DFT results

HSE06 run on SrRuSi2, (010)-oriented film, thickness: approx. 8 Å, indexing: ordered cell, substitution: Fe for outermost Ru finished: net magnetic moment μ = 0.25 μ_B/atom